DFT results

Q: What does hybrid DFT (HSE06) give for the (001) surface of C12H12CdN12 (space group P-1) (ending in H (out of CH) over N, C, H, C, NH, H, C, NH, C, H, H, C, NH, C, H, NH, C, H, C, N, N, CH and C, from the bulk band edges)?
A: The electron affinity is 1.16 eV.

Q: What does r²SCAN+U give for the (100) facet of alpha-Co2SiO4 (outermost layer Co, subsurface 2 O, from the bulk band edges)?
A: The electron affinity is 2.48 eV.

Task: estimate the DFT (r2SCAN) result for the (112) surface of AgAlGeO4 (space group I-4) (ending in half a plane of O over 2 O and AgAlGe, from the bulk band edges).
Answer: electron affinity 5.11 eV

Task: estimate the hybrid DFT (HSE06) result for the (100) facet of GeSiS3 (space group P21/c, No. 14) (outermost layer S, subsurface Si, from the bulk band edges).
Answer: electron affinity 3.46 eV

Task: estimate the hybrid DFT (HSE06) result for the (100) facet of IrP2 (iridium phosphide) (space group P21/c, No. 14) (outermost layer P, subsurface Ir, from the bulk band edges).
Answer: electron affinity 4.43 eV

Task: estimate the hybrid DFT (HSE06) result for the (110) surface of Cu2Ga2TeSe3 (space group C2) (ending in Cu over Se, from the bulk band edges).
Answer: electron affinity 4.03 eV

Q: What does DFT (r2SCAN) give for the (110) facet of Ruddlesden-Popper Ba2ZrO4 (space group I4/mmm, No. 139) (outermost layer a half layer of O, subsurface Ba2ZrO2, from the bulk band edges)?
A: The electron affinity is 1.81 eV.

Q: What does DFT (r2SCAN) give for the (10-11) facet of YScO3 (yttrium scandium oxide) (space group P63/mmc, No. 194) (outermost layer a half layer of Y, subsurface 2 O, from the bulk band edges)?
A: The electron affinity is 1.12 eV.

Task: estimate the hybrid DFT (HSE06) result for the (001) facet of Pb9O4Br10 (space group P4/n, No. 85) (outermost layer Br (out of 5 Br), subsurface a half layer of Br, 4 Br (out of 5 Br) and 4 Pb, from the bulk band edges).
Answer: electron affinity 3.66 eV

Task: estimate the DFT (r2SCAN) result for the (110) facet of CdGeAsP (space group Cc, No. 9) (outermost layer a half layer of As, subsurface Cd, from the bulk band edges).
Answer: electron affinity 3.89 eV

Q: What does r²SCAN+rVV10 give for the (010) facet of MgCd2Te3 (magnesium cadmium telluride) (space group Cc, No. 9) (outermost layer MgCdTe2, subsurface Cd2Te2, from the bulk band edges)?
A: The electron affinity is 3.91 eV.

Q: What does DFT (r2SCAN) give for the (3-2-12) facet of Sr6BiAl(BO3)6 (space group R-3, No. 148) (outermost layer a half layer of O, subsurface O, a half layer of O and O, from the bulk band edges)?
A: The electron affinity is 1.17 eV.

Task: estimate the DFT (r2SCAN) result for the (101) facet of FePdTeO6 (space group P42nm, No. 102) (outermost layer O, subsurface Te, O and O, from the bulk band edges).
Answer: electron affinity 5.37 eV

Task: estimate the hybrid DFT (HSE06) result for the (001) facet of SrIrO4 (strontium iridium oxide) (space group C2/c, No. 15) (outermost layer O, subsurface O and SrIr, from the bulk band edges).
Answer: electron affinity 5.44 eV

Task: estimate the DFT (r2SCAN) result for the (101) surface of perovskite SrTaO2N (space group I4/mcm) (ending in half a plane of SrN over O, from the bulk band edges).
Answer: electron affinity 3.70 eV

Q: What does hybrid DFT (HSE06) give for the (10-11) facet of CsTbS2 (cesium terbium sulfide) (space group R-3m, No. 166) (outermost layer a half layer of Cs, subsurface S, from the bulk band edges) (remark: 4f levels left out)?
A: The electron affinity is 1.58 eV.

Q: What does hybrid DFT (HSE06) give for the (101) facet of Al2SiTe (space group I-42d, No. 122) (outermost layer a half layer of Al, subsurface Te, from the bulk band edges)?
A: The electron affinity is 3.53 eV.

Task: estimate the r²SCAN+rVV10 result for the (001) facet of suredaite (PbSnS3) (outermost layer S, subsurface Pb, from the bulk band edges).
Answer: electron affinity 4.42 eV

Task: estimate the r²SCAN+rVV10 result for the (100) facet of Rb2AgCl3 (rubidium silver chloride) (space group Pnma, No. 62) (outermost layer Rb, subsurface Cl (out of AgCl), Rb, Cl, Ag (out of AgCl) and Cl, from the bulk band edges).
Answer: electron affinity 0.89 eV

Task: estimate the DFT (r2SCAN) result for the (010) facet of o-MgB12C2 (outermost layer a half layer of Mg, subsurface BC, from the bulk band edges).
Answer: electron affinity 2.82 eV

Task: estimate the hybrid DFT (HSE06) result for the (010) facet of Ba3Zn6Si4TeO20 (space group C2/m, No. 12) (outermost layer a half layer of O, subsurface Si2O4, from the bulk band edges).
Answer: electron affinity 3.20 eV

Q: What does hybrid DFT (HSE06) give for the (0001) facet of BiScTeO6 (space group P-31c, No. 163) (outermost layer a half layer of Bi, subsurface 3 O, from the bulk band edges)?
A: The electron affinity is 2.59 eV.

Q: What does DFT (r2SCAN) give for the (210) surface of In3AlP4 (space group P-43m) (ending in P over 2 In, from the bulk band edges)?
A: The electron affinity is 3.33 eV.

Task: estimate the hybrid DFT (HSE06) result for the (100) surface of TlPrMo2O8 (space group P4/nnc) (ending in 2 O over 2 O and TlPrMo2, from the bulk band edges) (remark: 4f levels left out).
Answer: electron affinity 3.43 eV